1. amorphous InGaZnO4 of low density (5.53 g/cm³), Zn atom (neighbours O at 1.80, 1.88 and 2.20 Å; nearest metal Zn at 2.90 Å; 2.41 Å from the defect) at an O vacancy (charge +2; the missing O was bonded to 2 Ga and 3 Zn; nearest metals Zn at 2.1 Å, Ga at 2.2 Å, Zn at 2.4 Å, Zn at 2.4 Å and Ga at 2.8 Å): LAK ΔSCF on r2SCAN geometries (remark: not checked against measurements; a learned potential made the glass; includes a lasting rearrangement of the glass; without the cell's charged background, about 0.2 eV higher per unit of positive charge) Zn 2p XPS binding energy shift vs. the mean over Zn atoms in the defect-free film 0.95 eV